We ran r2SCAN on the (10-11) surface of RbTiTe2 (space group R-3m) and found that its surface energy is 0.2 J/m2.